Calculated properties

We ran LDA (VWN) on Nb<sub>2</sub>Mo [I4/mmm, No. 139] and found that its density of states N(E) averaged over approximately E<sub>F</sub> ± 0.2 eV is 0.900 states/eV per atom and its average electron speed at the Fermi level is 5.364 10⁵ m/s.

When LiSrP [P63/mmc] is calculated with DFT-HSE06, the photon energy at which the absorption coefficient reaches 10 μm⁻¹ is 3.007 eV, the R at 589 nm is 24.73 %, the refractive index n (λ = 589 nm) is 2.979, the extinction coefficient κ (λ = 589 nm) is 0.003, the refractive index n (λ = 193 nm) is 1.699 and the extinction coefficient κ (λ = 193 nm) is 1.599.

We ran DFT-PBEsol on LaTa2Ir2 [I4/mmm] and found that its elastic modulus C<sub>33</sub> is 219.2 GPa, its elastic modulus C<sub>44</sub> is 52.40 GPa, its orientationally averaged unscreened plasma frequency is 4.535 eV, its Drude plasma frequency for light polarized in the basal plane is 4.910 eV, its intraband plasma energy for polarisation parallel to the c axis is 3.671 eV and its ρ<sub>0λ</sub> averaged over transport directions is 12.38 10⁻¹⁶ Ω m².

We ran AM05 on Ca9Te2Se [C2/m] and found that its density of states N(E) averaged over approximately E<sub>F</sub> ± 0.4 eV is 0.815 states/eV per atom.

We ran AM05 on B<sub>7</sub>NP<sub>6</sub> [I-4m2, No. 119] (-3.6% axial strain along [001] at fixed cross-section) and found that its computed lowest direct band-gap energy E<sub>dir</sub> is 0.341 eV.

When Bi<sub>2</sub>ScAlO<sub>6</sub> [R-3, No. 148] is calculated with DFT-HSE06, the computed energy band gap is 3.83 eV.

When MgSe<sub>2</sub> [Pnnm, No. 58] is calculated with SCAN0, the computed energy band gap is 3.02 eV.

We ran DFT-PBEsol on Sr<sub>6</sub>Ag<sub>3</sub>AlSn<sub>2</sub> [C2, No. 5] (ε_[001] = +1%, uniaxial) and found that its volume per atom is 32.0 A^3/atom.

When Hf<sub>8</sub>Rh<sub>2</sub>AgAu [I4/mmm, No. 139] ((110) biaxial strain, ε = -1%) is calculated with DFT-HSE06, the computed energy band gap is 0.00 eV.

We ran DFT-HSE06 on MgLaY [Cmcm] and found that its density of states N(E) averaged over approximately E<sub>F</sub> ± 0.2 eV is 0.843 states/eV per atom.

We ran DFT-HSE06 on Ca<sub>2</sub>HgF<sub>6</sub> [Immm, No. 71] and found that its computed lowest direct band-gap energy E<sub>dir</sub> is 5.091 eV.

We ran DFT-PBEsol on Nb3Zn [Pm-3m] and found that its computed energy band gap is 0.00 eV.

We ran DFT (LDA) on ordered PbS<sub>0.2</sub>Se<sub>0.6</sub>Te<sub>0.2</sub> [R3m, No. 160] and found that its formation energy from the elements is -0.57 eV atom⁻¹.

We ran PBE0-1/3+SOC on Ag<sub>2</sub>GeS<sub>2</sub>Te [Imm2, No. 44] and found that its computed energy band gap is 2.22 eV.

We ran AM05 on Ta3Nb2Au [P4/mmm] and found that its volume per atom is 17.5 A^3/atom.

We ran MACE-MPA-0 (machine-learned potential) on Ta4Nb3 [I4/mmm] and found that its B<sub>0</sub> is 178 GPa.